Computed values

Within r2SCAN, Cu4AgRh3 in No. 10 (remark: doubtful: it includes the strain energy of another functional's geometry) is found to have a formation enthalpy of 0.10 eV per atom.

Al2MoC2 in P-6m2 was studied in rSCAN (remark: doubtful: it includes the strain energy of another functional's geometry), where its formation enthalpy equals 0.09 eV per atom.

Within SCAN, YbH4N2 in I41/amd (remark: doubtful: it includes the strain energy of another functional's geometry) is found to have a formation enthalpy of -0.78 eV per atom.

HfPd2O6 in P-31m was studied in mBEEF, where its formation enthalpy equals -1.65 eV per atom.